Hf2 N3 Ti2 [R3m]
functional: MACE-MPA-0 (machine-learned potential)
wavenumber of the lowest-lying optical phonon at the Brillouin zone centre (negative if imaginary): 82.09 1/cm

Hf1 O8 Si3 [P2/m], with the lattice vectors of GeSi3O8
functional: r²SCAN
remark: doubtful
electron band mass: 0.86 m_e

Ge2 N8 Si3 Sn1 [C2]
functional: SevenNet-l3i5 (machine-learned potential)
ΘD (elastic): 658.1 K

B1 N6 Sc2 Y3 [P3m1]
functional: PET-OMat-S (machine-learned potential)
remark: without LO-TO splitting
highest Γ-point phonon frequency: 646 1/cm

Ca1 Hg1 O1 S1 [P63mc], under biaxial strain of +1.6% in the (0001) plane
functional: r²SCAN
perpendicular strain ε⊥ along the (0001) normal: -1.446 %

Al4 N1 P3 [P-43m]
functional: r²SCAN
stiffness matrix element C44: 81.14 GPa
isotropic Poisson ratio (VRH): 0.257
Vickers hardness (empirical model): 9.544 GPa
speed of sound (longitudinal, polycrystalline): 8.676 km s⁻¹
polycrystalline transverse sound velocity: 4.962 km s⁻¹
ΘD (elastic): 633.8 K

Al2GaN3 [P3m1]
functional: AM05
orientationally averaged effective hole mass (harmonic average): 0.691 m_e

O6 Pb2 Ti1 Zr1 [I4/m], +2.4% biaxial strain in (001), no Poisson relaxation
functional: GGA-PBEsol
computed VBM–CBM gap: 2.09 eV